DFT results

Q: What does r2SCAN molecular dynamics give for the Ga PKA in gallium antimonide (F-43m) (individual trajectory, 144-atom cell, T = 0 K, struck atom bound to 4 Sb atoms and given 6.31 eV of kinetic energy, directed about 3° from [-1-1-1] and 68° from the direction of a bonding partner, Sb atom 4.5 Å forward along the recoil axis at a lateral offset of 2.3 Å)?
A: The potential energy over the perfect crystal's (at 650.3 fs) is 4.66 eV.

Q: What does r2SCAN+rVV10 give for the reaction Si-O + NH3 → Si-NH2 + H-O of one molecule with one Si-O bond in a-HfSiO4 (one typical 1.59 Å bond, attacked Si coordination: 4 O, leaving O coordination: 1 Si + 1 Hf, angle at leaving O: 157°, molecule adjacent, before reaction) (remark: a learned potential made the glass; other bonds change too)?
A: The Bader charge of the attacked Si is 3.24 e, the Bader charge of the leaving O is -1.49 e, the Bader charge of the molecule's N is -1.31 e and the Bader charge of the transferred H is 0.45 e.

Task: estimate the r2SCAN+rVV10 on r2SCAN geometries result for an extra Rh atom in hydrogenated amorphous silicon carbonitride (SiCN:H) with 21% H (charge -1, Fermi level at mid-gap, mean over cells' lowest sites) (remark: not checked against measurements; the glass is a bond-switching model; the guest binds to a flaw of the glass in some cells).
Answer: solution energy (against bulk Rh) -1.01 eV and solution energy (against a free Rh atom) -6.79 eV

Q: What does RPBE//rev-vdW-DF2 give for the reaction vtms* → Si(CH3)3* + CH2CH* on Al/Cu-terminated η2-CuAl(001) (axes b < c < a) (vtms: vinyltrimethylsilane, SiC5H12) (remark: not checked against measurements)?
A: The reaction energy (each species adsorbed separately) is 0.73 eV.

Q: What does DFT-r2SCAN give for an As dangling bond backed by one As atom, one Ga atom and one In atom near the Al2O3 interface with the As-terminated (001) face of In0.5Ga0.5As (1.3 Å into the In0.5Ga0.5As from interface 1, the upper As-terminated (001) face of In0.5Ga0.5As against Al2O3, total charge 0, reaction: among the atoms of As-H + HCl, a step that breaks As-H and As-H and forms H-H) (remark: one path at one site in one model; a more direct path may be much lower; not checked against measurements)?
A: The energy of the transition state relative to the neutral passivated site alone and HCl in the gas is 0.97 eV.

Q: What does HSE06 ΔSCF on r2SCAN+rVV10 geometries give for a Zr atom (bonded to 4 Cl, and to O and F of the surface) of intact adsorbed ZrCl4 on fluorine-terminated m-HfO2(001) with a bridging F density of 7.6 nm⁻² (coverage = 0.95/nm2) (remark: not checked against measurements; one of several forms of this termination; the surface is metastable, as it has a lower form; less sure for a transition metal in a compound)?
A: The core-level Zr 3d5/2 binding-energy shift (relative to Zr bonded to 4 Cl in gaseous ZrCl4) is -1.06 eV.

Q: What does r2SCAN on r2SCAN+rVV10 geometries give for a C atom (in a molecule with no bond to the surface; bonded to 3 H and N; one of 8 alike) of intact adsorbed Zr(NMe2)4 on α-cristobalite SiO2(101) with 4.9 single silanols per nm² (coverage 0.61 per nm²) (remark: at best metastable, as a reacted form is lower)?
A: The Bader charge of C (ground state) is 0.39 e, the Bader charge of C (with the core hole, counting its charge) is -0.75 e, the adsorbate's gain of Bader electrons with the core hole (which overstates the charge transfer) is 0.05 and the range of the initial-state C 1s shifts over the like atoms (highest less lowest) is 0.52 eV.

Task: estimate the rev-vdW-DF2 result for the band of the antisymmetric C-H stretch of CH3 bonded to Al (2 modes per cell) at the reacting site after the step SiMe3* → SiMe2* + Me* (earlier: SiMe3(NMe2) dissociates at its bond to NMe2) on pristine Al(111) (lateral cell size 1.1 nm²) (remark: such values missed their lab check in r2SCAN+rVV10; the product may have lower forms).
Answer: harmonic wavenumber (intensity-weighted mean) 2979 cm-1

Q: What does DFT-HSE06 give for As adsorbed on free-standing single-layer 2H-MoS2 (remark: the same atoms are lower as another defect; such values missed their lab check)?
A: The transition level above valence band (+1/0) is 0.81 eV, the transition level below conduction band (+1/0) is 1.42 eV and the transition level relative to the vacuum level (+1/0) is -5.57 eV.

Q: What does r2SCAN+rVV10 give for NH2 adsorbed on Si(111), with one OH on each top Si atom (coverage 0.87 per nm², intact) (remark: an idealized termination)?
A: The shortest bond from adsorbate N to surface Si is 1.79 Å and the largest change in N-H bond length on adsorption is -0.004 Å.

Task: estimate the harmonic transition-state theory on rev-vdW-DF2 result for hydrogen transfer to the surface (SiHCl3* → SiCl3* + H*) on Si-terminated CoSi2(111) with an initial Si adatom density of 16.1 nm⁻² (simulation cell of 1.12 nm² in the surface plane) (remark: this method missed its lab check on clean surfaces' barriers; may be too fast, as any rise to the separated fragments isn't counted).
Answer: log10 of the forward rate constant in s⁻¹ (200 °C) 6.6, log10 of the forward rate constant in s⁻¹ (300 °C) 7.6, log10 of the forward rate constant in s⁻¹ (400 °C) 8.3 and log10 of the reaction probability per collision from the gas (300 °C) -5.5

Task: estimate the DD-PBE0 on HSE06 geometries result for a F_i-As_N pair in hexagonal gallium nitride (charge 0, spin 1/2, about Cs symmetry, nucleus: Ga with 4 N at 1.97 to 2.01 Å and 1 F at 2.04 Å, 3.79 Å from the atom with the most spin, mean of 2 alike) (remark: this charge is never the stable one).
Answer: quadrupole coupling eQVzz/h of ⁶⁹Ga -5.86 MHz and net spin on the atom (in its Voronoi cell) -0.001 electrons